Calculated properties

When ZrZnSi (P-6m2) is calculated with r2SCAN meta-GGA, the average Bader charge of Zr is 1.51 e, the average Bader charge of Zn is -0.61 e and the average Bader charge of Si is -0.90 e.

When VIrB3 (Cmcm) is calculated with r2SCAN meta-GGA, the V 3d orbital occupancy per atom is 3.9, the occupied V 3d band center relative to the Fermi level is -3.01 eV, the Ir 5d orbital occupancy per atom is 7.7, the occupied Ir 5d band center relative to the Fermi level is -4.36 eV, the B 2p orbital occupancy per atom is 2.6 and the occupied B 2p band center relative to the Fermi level is -6.36 eV.

When Fr2LiAmI6 (Fm-3m) is calculated with r2SCAN+rVV10, the conduction-band density-of-states effective mass is 1.8 m0, the Nc at 300 K is 5.8e+19 cm⁻³, the energy separation to the next conduction band of the same spin is 3.25 eV, the spin splitting between the conduction band edges is 2.89 eV, the mh* is 1.5 m0 and the hole DOS effective mass is 3.9 m0.

We ran HSE06 hybrid DFT on VO2F (P1) and found that its theoretical VBM–CBM gap is 3.0 eV.

When CaGe2F6 (C2/c) is calculated with r2SCAN meta-GGA, the modulus of rigidity (G) is 4.6 GPa, the elastic modulus (E) is 10.7 GPa, the Poisson's ratio (μ) is 0.16, the ρ is 2.78 g/cc, the bulk modulus −V(∂P/∂V) is 3.7 GPa and the universal anisotropy index A^U is 14.

When Ag2Zn5Ga4 (C2/m) is calculated with r2SCAN meta-GGA, the width of the hyperbolic region is 0.00 eV and the average interband contribution to Im(ε) in the 800–2500 nm range is 86.

We ran r2SCAN+rVV10 on NaZr2AsTe2 (R-3m) and found that its modulus of rigidity (G) is 34.4 GPa, its elastic modulus (E) is 86.6 GPa, its Poisson's ratio (μ) is 0.26, its ρ is 5.95 g/cc, its bulk modulus −V(∂P/∂V) is 59.1 GPa and its universal anisotropy index A^U is 0.06.

We ran HSE06 hybrid DFT on CsRuOsO6 (Imma) and found that its theoretical VBM–CBM gap is 0.3 eV.

We ran r2SCAN+rVV10 on NaTlMgBr6 (P-31c) and found that its Tl 6s orbital occupancy per atom is 1.1, its occupied Tl 6s band centre relative to the VBM is -5.52 eV, its Tl 6p orbital occupancy per atom is 1.4, its Br 4p orbital occupancy per atom is 5.5 and its occupied Br 4p band centre relative to the VBM is -1.26 eV.

When Ni8PtAs2 (Cm) is calculated with r2SCAN meta-GGA, the theoretical VBM–CBM gap is 0.0 eV.

When MgAg2Au (F-43m) is calculated with r2SCAN meta-GGA, the real part of the relative permittivity at 633 nm is -17 and the imaginary part of the dielectric function at 633 nm is 2.9.

When HfPd2Au4 (C2/m) is calculated with r2SCAN meta-GGA, the ΔHf is -0.4 eV/atom.

When Ba3Mg2Sb4 (C2/m) is calculated with r2SCAN+rVV10, the real part of the relative permittivity at 633 nm is 15 and the imaginary part of the dielectric function at 633 nm is 4.7.

When ZrTa3V8 (P3m1) is calculated with r2SCAN meta-GGA, the average Bader charge of Zr is 1.15 e, the average Bader charge of Ta is 0.10 e and the average Bader charge of V is -0.18 e.

When SrRuSbO6 (P312) is calculated with r2SCAN meta-GGA, the modulus of rigidity (G) is 47.0 GPa, the elastic modulus (E) is 122 GPa, the Poisson's ratio (μ) is 0.30, the ρ is 5.27 g/cc, the bulk modulus −V(∂P/∂V) is 92.9 GPa and the universal anisotropy index A^U is 0.99.

We ran r2SCAN meta-GGA on HfTiNi4Al2 (P4/mmm) and found that its Al 3p orbital occupancy per atom is 2.6 and its occupied Al 3p band center relative to the Fermi level is -3.53 eV.

We ran r2SCAN meta-GGA on hibonite (CaAl12O19) and found that its conduction-band effective mass parallel to the ab plane is 0.42 m0 and its electron effective mass me* along the c direction is 0.54 m0.

We ran r2SCAN meta-GGA on Ag3IO6 (C2/m) and found that its ΔHf is -0.2 eV/atom.

We ran r2SCAN meta-GGA on Mg2ZrIn (P4/mmm) and found that its worst-axis ρ0λ is 18.5 ×10⁻¹⁶ Ω m².

We ran r2SCAN + spin-orbit coupling on NaMgAsO4 (Pnma) and found that its energy separation of the spin-split valence bands is 0.00 meV, its α (VB spin splitting) is 0.00 eV Å, its spin splitting of the conduction band is 0.00 meV and its conduction-band spin-splitting constant α is 0.00 eV Å.

We ran r2SCAN+U on Li2FeO3 (C2) and found that its minimum iron–oxygen bond distance d_min is 1.86 Å and its minimum lithium–oxygen bond distance d_min is 2.01 Å.

We ran r2SCAN+rVV10 on Rb2Cu3Br8 (P-1) and found that its ΔHf is -0.9 eV/atom.

We ran r2SCAN meta-GGA on BaLaGaO4 (P212121) and found that its average Bader volume of Ba is 23.3 Å3, its average Bader volume of La is 17.9 Å3, its average Bader volume of Ga is 8.5 Å3 and its average Bader volume of O is 14.4 Å3.

We ran r2SCAN+rVV10 on NaBNH5 (Pbca) and found that its intralayer electron effective mass is 0.73 m0, its conduction-band density-of-states effective mass is 0.72 m0, its Nc at 300 K is 1.5e+19 cm⁻³, its splitting between the lowest and second-lowest conduction bands is 0.34 eV, its mh* is 5.0 m0 and its effective hole mass in the layer plane is 4.2 m0.